{"formula": "C20H8S2", "sg": "#14", "case": "under an applied pressure of 3 GPa", "xc": "rVV10", "electron effective mass m* [m₀]": 3.12}
{"formula": "Sc4AgHg2In", "sg": "#166", "xc": "SOGGA", "E_f [eV atom⁻¹]": -0.47}
{"formula": "Ti4IrRh3As4", "sg": "#215", "xc": "r2SCAN", "electron effective mass m* [m₀]": 0.62}
{"formula": "Ta3Rh", "sg": "#63", "xc": "r2SCAN", "average DOS within approximately ±0.2 eV of the Fermi level [states/eV per atom]": 0.699}
{"formula": "CoW", "sg": "Pm-3m", "xc": "PBEsol", "remark": "not the ground state", "average DOS within approximately ±0.2 eV of the Fermi level [states/eV per atom]": 1.826, "avg. Fermi velocity vF [10⁵ m/s]": 2.767, "spin polarisation of the electronic states near the Fermi level [%]": -39.57, "largest atomic spin magnetic moment [μB]": 1.270}
{"formula": "Li2HgSiS2Se2", "sg": "#42", "xc": "PBEsol", "ρ_calc [g/cm^3]": 4.407, "average nearest-neighbor distance ⟨dNN⟩ [angstrom]": 2.297, "unit-cell edge length a [angstrom]": 7.813, "cell parameter along the b axis [angstrom]": 8.011, "unit cell dimension c [angstrom]": 11.19, "average distance from the Li site to its 4 nearest neighbors [angstrom]": 2.448}
{"formula": "ordered Ga0.4Al0.6P", "sg": "#160", "xc": "r2SCAN", "electron effective mass m* [m₀]": 0.35}
{"formula": "In2Se", "sg": "P-3m1", "xc": "MACE-MPA-0 (machine-learned potential)", "cell volume per atom [A^3/atom]": 28.6}
{"formula": "ordered ZnS0.5Te0.5", "sg": "#160", "xc": "HSE06", "calculated min. direct gap [eV]": 1.195}
{"formula": "Rb2AgCrI6", "sg": "#164", "xc": "mBJ", "largest atomic spin magnetic moment [μB]": 2.800}
{"formula": "InSnO3", "sg": "P-31m", "xc": "SevenNet-l3i5 (machine-learned potential)", "E_f [eV atom⁻¹]": -1.39}
{"formula": "CoAuCuBi3", "sg": "#164", "case": "under an applied pressure of 3 GPa", "xc": "PET-MAD-S 1.6 (machine-learned potential)", "cell volume per atom [A^3/atom]": 21.0}
{"formula": "TiTeSe2", "sg": "#6", "case": "+3.6% uniaxial strain parallel to [100]", "xc": "r2SCAN+D3(BJ)", "unit-cell edge length a [angstrom]": 5.692, "cell parameter along the b axis [angstrom]": 3.555, "unit cell dimension c [angstrom]": 9.511, "ρ_calc [g/cm^3]": 5.838, "average nearest-neighbor distance ⟨dNN⟩ [angstrom]": 2.571, "minimum distance from Ti to its nearest neighbors [angstrom]": 2.592}
{"formula": "RaMnWO6", "sg": "#149", "case": "under an applied pressure of 6 GPa", "xc": "HSE06", "calculated energy gap [eV]": 3.52}
{"formula": "MgNi8", "sg": "#139", "xc": "PBEsol", "cell volume per atom [A^3/atom]": 10.9}
{"formula": "ordered Al0.5Ga0.5Te", "sg": "#8", "case": "(001) plane strained biaxially by +1.5%", "xc": "r2SCAN+D3(BJ)", "remark": "doubtful", "electron effective mass m* [m₀]": 0.28}